Computed values

Calculations on RbInW2O8 (P-3m1) with r²SCAN yield a volumetric mass density of 5.10 g cm⁻³, an energy relative to the most stable decomposition products of 18 meV per atom and a cohesive energy of the solid of 5.73 eV/atom. With r2SCAN+rVV10, we obtain for α-GaCuO₂ a volumetric mass density of 6.36 g cm⁻³, an energy relative to the most stable decomposition products of -13 meV per atom and a cohesive energy of the solid of 4.77 eV/atom. As measured, GaCuO2 (R-3m) has a density of 6.034 g/cm³ (X-ray). Calculations on Ni₄ThCa (#191) with r²SCAN yield a volumetric mass density of 7.72 g cm⁻³, an energy relative to the most stable decomposition products of 75 meV per atom, a cohesive energy of the solid of 4.67 eV/atom and a DOS at E_F of 0.43 per eV per atom. With r²SCAN, we obtain for Mg2ScSbO6 (R3) a volumetric mass density of 4.68 g cm⁻³, an energy relative to the most stable decomposition products of 16 meV per atom and a cohesive energy of the solid of 5.44 eV/atom.